B2GP-PLYP-D3(BJ)//ωB97X-D3(BJ) gives dissociative electron attachment to gas-phase CH$_2$(SiH$_3$)$_2$ forming SiH$_3$⁻ and CH$_2$SiH$_3$ (parent molecule: 1,3-disilapropane) (remark: not checked against measurements) a thermochemical threshold energy at 0 K of 2.43 eV. r²SCAN predicts that an In atom (bonded to 6 O at 2.10 to 2.49 Å) in indium zinc oxide (amorphous, 1 In per 1 Zn) (defect-free, quenched sample 3) (remark: such values missed their lab check, which had only other elements; a learned potential made the glass) has a quadrupole coupling C_Q of ¹¹⁵In of -224 MHz and a field-gradient asymmetry η of 0.76. DD-r2SCAN gives Mg at the Si position (MgSi) in beta-Si$_3$N$_4$ (net spin 2 μB at charge 0 and 1 μB at charge -1) a transition level above valence band (0/-1) of 1.10 eV and a transition level below conduction band (0/-1) of 5.86 eV. DLPNO-CCSD(T)/CBS//B3LYP-D4 plus ωB97M-V/SMD solvation with no outer waters predicts that the uptake of one C$_2$H$_4$O$_2$ molecule by [Ta(C$_2$H$_3$O$_2$)(OH)$_4$(H$_2$O)](aq) to produce [Ta(C$_2$H$_3$O$_2$)$_2$(OH)$_3$](aq) with loss of 2 H$_2$O (ligand, in any protonation state: acetate) (remark: not checked against measurements, and ωB97M-V/SMD's mean absolute error on binding constants is 8.1 log units) has a log10 of the equilibrium constant at 25 °C of 2.1. HSE06 gives Ce on Ge's site in zinc-blende GeSi (space group F-43m) (remark: less sure for a partly filled d or f shell; not converged with the cell's size; not checked against measurements) a transition level above valence band (+1/-1) of 0.48 eV and a transition level below conduction band (+1/-1) of 0.62 eV. ωB97M-V//ωB97X-D3(BJ) gives SiClBr⁻ formation by gas-phase elimination of atomic O from SiOClBr⁻ (remark: not checked against measurements) a dissociation energy at 0 K of 5.98 eV. LDA on r2SCAN geometries predicts that 1/2[1$\bar{1}$0](111) slip in CdTe (space group F$\bar{4}$3m) (in the shuffle set, with 10×10²⁰ free electrons per cm³) (remark: not checked against measurements) has a unstable stacking fault energy (also relaxed sideways) of 198 mJ/m². ωB97M-V without VV10//ωB97X-D3(BJ) gives gaseous HfCp2(OMe) (name: bis(cyclopentadienyl)(methoxo)hafnium) a dipole moment of 0.68 D. r2SCAN+rVV10 gives SiH$_2$I$_2$ adsorbate on 4H-SiC(0001) with a complete Si–OH termination layer (coverage 1.02 per nm², intact) (remark: an idealized termination) a deformation energy of the surface of 0.01 eV, a deformation energy of the adsorbate of 0.00 eV, an interaction energy of the deformed adsorbate and surface of -0.41 eV, a nonlocal dispersion term of the adsorption energy of -0.30 eV, a zero-point energy change on adsorption of 0.01 eV and a highest harmonic wavenumber of the adsorbate of 2261 cm-1. RPBE//rev-vdW-DF2 gives Si/θ-CuAl$_2$(001) adlayer system with atomic Si on the Al termination (1.46 nm² cell) (remark: not checked against measurements; at best metastable in rev-vdW-DF2) a mean formation energy per adsorbate (16.4 per nm², against SiH4(g) and H2(g)) of 0.25 eV and a mean formation energy per adsorbate (17.8 per nm², against SiH4(g) and H2(g)) of 0.31 eV. LAK on r2SCAN geometries predicts that an O atom (bonded to 4 Zn at 1.92 to 2.21 Å) in gallium zinc oxide (amorphous, 1 Ga per 1 Zn) (defect-free, quenched sample 2) (remark: such values missed their lab check; a learned potential made the glass) has a quadrupole coupling C_Q of ¹⁷O of 3.19 MHz. r2SCAN+rVV10 predicts that an N atom (bonded to 2 H and N, and to Hf of the surface) of intact adsorbed N2H4 on bare monoclinic HfO2(-111) (coverage 0.76 per nm²) has a bond length N-H of 1.02 Å, a bond length N-N of 1.46 Å, a bond length N-Hf (to the surface) of 2.48 Å and a height above the adsorbate-free surface's top heavy atom of 0.9 Å. r2SCAN+rVV10 gives one CH4 molecule in SiBCN glass (H atomic fraction 8%, model stoichiometry Si$_{28}$B$_{24}$N$_{54}$C$_8$H$_{10}$) (at one cell's lowest site, centred 2.42 Å from the nearest atom of the undisturbed glass, closest contact H to H 2.20 Å, at rest) (remark: the glass is a bond-switching model; for the intact gas, which may also react with the glass) a harmonic wavenumber of the guest with the glass held still (highest mode) of 3120 cm-1, a harmonic wavenumber of the guest with the glass held still (2nd highest mode) of 3110 cm-1, a harmonic wavenumber of the guest with the glass held still (3rd highest mode) of 3100 cm-1, a harmonic wavenumber of the guest with the glass held still (4th highest mode) of 2980 cm-1, a harmonic wavenumber of the guest with the glass held still (5th highest mode) of 1540 cm-1 and a harmonic wavenumber of the guest with the glass held still (6th highest mode) of 1540 cm-1. LAK on r2SCAN geometries gives an O atom (bonded to 2 In and 1 Ga; 3.64 Å from the defect) at interstitial H (charge +1; as a hydroxyl; nearest metals Zn at 2.2 Å, Zn at 2.5 Å, In at 2.6 Å, In at 2.7 Å and Ga at 2.9 Å) in amorphous In-Ga-Zn oxide (In:Ga:Zn = 5:1:6) (remark: such values missed their lab check; a learned potential made the glass) a quadrupole coupling C_Q of ¹⁷O of 4.49 MHz. r2SCAN+rVV10 predicts that the reaction SnCl4(g) + H* → SnCl3* + HCl(g) (exchange with a surface group; the two bonds swap partners) at a surface Si atom on H-covered Si(111) (1.15 nm² cell) (remark: not checked against measurements) has an adsorption energy before reaction (negative if bound) of -0.33 eV. scalar-relativistic ωB97M-V predicts that an isolated pair of neutral Tc and Cs atoms (lowest electronic state found, relative to the separate atoms) (remark: not checked against measurements) has an interaction energy (0.8 Å apart) of 659.2 eV, an interaction energy (0.9 Å apart) of 419.8 eV, an interaction energy (1 Å apart) of 273.9 eV, an interaction energy (1.1 Å apart) of 179.0 eV, an interaction energy (1.2 Å apart) of 118.5 eV and an interaction energy (1.3 Å apart) of 78.54 eV. RPBE on r2SCAN geometries gives zirconium on an osmium site at an I2-type (0001) stacking fault in Os (space group P6$_3$/mmc) (remark: not checked against measurements) a segregation energy (on the site nearest the fault plane, negative if bound) of -0.644 eV. HSE06 (relaxed in HSE06) gives V_O in a-In-Ga-Zn-O (In:Ga:Zn = 2:3:1) (174-atom sample no. 2, Fermi level at the conduction band minimum, against ½O2) (remark: a learned potential made the glass; not checked against measurements; corrected for the glass's own relaxation) a lowest formation energy plus long-range migration barrier (charge +2) of 3.71 eV. RPBE//r2SCAN+rVV10 predicts that butyl(dimethylamino)dimethylsilane adsorbed on bare Cu(111) (1.48 nm² cell) (remark: not checked against measurements) has a molecular adsorption energy (negative if bound) of 0.98 eV. r²SCAN predicts that an O atom (bonded to 3 In and 1 Zn; to 3 In and 2 Zn without the defect; 2.66 Å from the defect) at an O vacancy holding one H (charge +1; as H on metal; the missing O was bonded to 3 In and 1 Zn; nearest metals Zn at 2.0 Å, In at 2.1 Å, In at 2.2 Å, In at 2.7 Å and Zn at 2.8 Å) in amorphous In-Zn oxide (In:Zn = 1:3) (remark: not checked against measurements; a learned potential made the glass; without the cell's charged background, about 0.2 eV higher per unit of positive charge; with the core hole its sign may differ) has an initial-state O 1s binding-energy shift (relative to its element's mean in the defect-free film) of -0.05 eV and an initial-state O 1s binding-energy shift (relative to the same atom without the defect) of 0.00 eV. rev-vdW-DF2//r2SCAN+rVV10 predicts that tricarbonyl(trimethylenemethane)ruthenium adsorbed on a full inhibitor layer of trimethoxy(propyl)silane (bound by Si(nPr)(OMe)3 + H* → SiC5H13O2* + CH4O; 2.8 per nm²), less one molecule per cell, on amorphous SiO$_2$ with 4.1 OH per 100 Å² of surface (1.45 nm² cell) (remark: not checked against measurements; one patch of a glass that a learned potential made; the slab has a lower form) has a molecular adsorption energy (negative if bound) of -0.77 eV. ωB97M-V//PBE0-D3(BJ) predicts that the gas-phase reaction [BH2Me]2 → 2 BH2Me (remark: not checked against measurements) has a dissociation enthalpy at 298 K of 130.9 kJ/mol, a Gibbs energy of reaction at 298 K and 1 bar of 76 kJ/mol, a Gibbs energy of reaction at 500 K and 1 bar of 38 kJ/mol and a Gibbs energy of reaction at 700 K and 1 bar of 0.0 kJ/mol. r²SCAN gives Y migration by the vacancy mechanism in wurtzite AlN (space group P63mc) (path: the lowest for long-range travel within one plane, on Al's site, paired with a vacancy of Al, charge -3) (remark: a rival form or path lies close; not checked against measurements) a lowest principal value of the saddle's elastic dipole less the ground state's orientation average (positive if it expands the crystal) of -15.6 eV, a middle principal value of the saddle's elastic dipole less the ground state's orientation average (positive if it expands the crystal) of 0.8 eV and a highest principal value of the saddle's elastic dipole less the ground state's orientation average (positive if it expands the crystal) of 11.7 eV. transition-state theory on ωB97M-V//r2SCAN+rVV10 predicts that the reaction NH2* + H2O2 → OOH* + NH3 (surface group's replacement) on amorphous Si2N2O with 1.7 NH2, 3.4 OH and 3.4 NH per nm² (1.18 nm² cell) (remark: not checked against measurements; its edge-sharing tetrahedra may be unusually reactive; one patch of a glass that a learned potential made) has a log10 of the rate of crossing the barrier in s⁻¹ (from the gas at 1 Torr, per free site, 100 °C) of -1.2, a log10 of the rate of crossing the barrier in s⁻¹ (from the gas at 1 Torr, per free site, 200 °C) of -1.0, a log10 of the rate of crossing the barrier in s⁻¹ (from the gas at 1 Torr, per free site, 300 °C) of -0.9, a log10 of the rate of crossing the barrier in s⁻¹ (from the gas at 1 Torr, per free site, 400 °C) of -0.8, a log10 of the rate constant of crossing the barrier in s⁻¹ (from the adsorbed state, 100 °C) of 1.4 and a log10 of the rate constant of crossing the barrier in s⁻¹ (from the adsorbed state, 200 °C) of 3.4.